Calculated properties

Calculations on a (100) slab of ordered Hf0.5Zr0.5O2 (space group I-4m2) (film thickness 6.0 Å) with HSE06@PBE yield a valence band maximum below the vacuum level of 7.70 eV.
Calculations on a (10-10) slab of GeHfO4 (space group P63mc) (film thickness 5.2 Å) with HSE06@PBE yield a valence band maximum below the vacuum level of 7.02 eV.
With DFT (PBE), we obtain for a (010) slab of Be3ZnSTeSe2 (space group Cm) (film thickness 7.6 Å) a valence band maximum below the vacuum level of 6.03 eV.
Calculations on an ultrathin sheet of ordered GeAs0.5P0.5 (space group Cm) (2 ML) with PBE+D3(BJ) (remark: doubtful) yield a valence band maximum below the vacuum level of 4.73 eV.
With DFT (PBE), we obtain for an ultrathin sheet of GeSSe (remark: doubtful) a valence band maximum below the vacuum level of 5.67 eV.
Calculations on an ultrathin sheet of ordered InSe0.5S0.5 (space group Pm) (2 ML) with r²SCAN+D3(BJ) yield a valence band maximum below the vacuum level of 6.11 eV.
With LAK, we obtain for cadmium-site antimony in a sheet of CdCl2 (25% Sb-doped) a valence band maximum below the vacuum level of 5.60 eV.
Calculations on a sheet of Ti2CO2 (space group I-4m2) (1 layer) with DFT-LDA yield a valence band maximum below the vacuum level of 7.10 eV.